monoclinic zirconia (P21/c), gallium dopant on a zirconium site, charge 0, spin 1/2, about C1 symmetry, nucleus: Zr with 7 O at 2.05 to 2.29 Å, 2.29 Å from the atom with the most spin; HSE06 (remark: a lower, rearranged state exists); ⁹¹Zr nuclear quadrupole coupling constant (NQCC) -35.4 MHz; electric field gradient asymmetry parameter 0.32; Voronoi spin population of the atom -0.012 electrons; s-orbital spin population in the atom's PAW sphere -0.002 electrons; atomic p spin population ρp (PAW sphere) -0.001 electrons; d-projected spin magnetization within the atom's PAW sphere -0.009 electrons
amorphous Si3N4 with 4.3 NH2 and 4.3 NH per nm², etch step (*N)2(*NH)SiF + HF(g) + H2O(g) → (*N)2SiF2 + *NH2 + H2O(g) (HF breaking the Si-N back bond (to *NH), with H2O as the proton's relay), at the Si that starts bonded to F at 1.61, N at 1.70, N at 1.78 and N at 1.82 Å, whose 1.70 Å bond breaks, 1.16 nm² cell; r2SCAN+rVV10 (remark: its edge-sharing tetrahedra may be unusually reactive; one patch of a glass that a learned potential made; one site of one small amorphous model; the surface is metastable, as it has a lower form); vacuum-aligned highest occupied level of the product slab, free of gaseous products -5.22 eV; lowest unoccupied energy level of the slab relative to vacuum after the reaction step and removal of any gaseous product -1.50 eV; Δμ⊥ per cell (outward positive, post-step minus pre-step surface, any gas product gone) -0.37 e Å
clean wurtzite ZnO(10-10) surface, reaction AlMe2(OiPr) → AlMe(OiPr)* + Me* (dissociative adsorption), in-plane supercell area 1.34 nm²; r2SCAN+rVV10; Al–O distance for the bond formed in the reaction, in the product 1.81 Å; C–Zn distance for the bond formed in the reaction, in the product 1.96 Å
cubic boron arsenide, interstitial cobalt, minimum-energy geometry along the jump path; PBEsol (remark: not checked against measurements); isotropic elastic dipole in charge state 0 (positive for lattice expansion) 6.4 eV
silanol-terminated SiO2 (α-cristobalite, (101) face) with 4.9 single ≡Si–OH sites per nm², C atom (in C6H19AlHfN3O2; bonded to 3 H and N; one of 6 alike) of the adsorbed product of the step Al-O-H* + Hf(NMe2)4 → Al-O-Hf(NMe2)3* + HNMe2 (earlier: AlMe3 monomer binds at O-H and loses Me as CH4, then H2O replaces the grafted group's Me with OH, releasing CH4 (twice)), θ = 0.61 nm⁻²; PBEsol ΔSCF on r2SCAN+rVV10 geometries (remark: not checked against measurements; the product may have lower forms); core-level shift of C 1s, referenced to C bonded to 3 H and N in isolated Hf(NMe2)4, mean of 8 such atoms -0.06 eV
elementary step NH3(ads) + Cl(ads) → NH2(ads) + HCl(ads) on θ-CuAl2(101) (Al/Cu termination); harmonic transition-state theory on optB88-vdW//rev-vdW-DF2 (remark: the same calculation in rev-vdW-DF2 missed its lab check on barriers); log10(kf/s⁻¹) at 200 °C, per site at unit coverages -0.3; log10(kf/s⁻¹) at 300 °C, per site at unit coverages 2.0; log10(kf/s⁻¹) at 400 °C, per site at unit coverages 3.7; log10 of the site-normalized backward rate constant in s⁻¹ at unit coverages, 300 °C 10.7
cassiterite (tin dioxide), complex of an indium dopant on a tin site and an indium dopant on a tin site, charge 0, spin 1, about Cs symmetry, nucleus: In with 6 O at 2.07 to 2.30 Å, part of the defect, 2.25 Å from the atom with the most spin; r2SCAN on HSE06 geometries (remark: the isotropic part lacks core polarization); ¹¹⁵In isotropic hyperfine constant -52.8 MHz; anisotropic ¹¹⁵In hyperfine interaction constant b (A∥ = a + 2b) -1.05 MHz
an antiparallel bilayer of MgCl2 on GaS midway between AbbA BaC and AbbA CbA stacking, sites lettered from the bottom, anions in capitals, strained to a common lattice; HSE06-D3(BJ) on r2SCAN+rVV10 geometries (remark: not checked against measurements); ΔV (top vacuum − bottom vacuum) 72.5 mV